crystal	symmetry	functional	lowest optical phonon at the zone centre (negative if imaginary) [cm⁻¹]	mean electronic relative permittivity	long-wavelength refractive index (mean over directions)
HgBe5Te6	Cm	DFT-PBEsol	47.12	8.562	2.926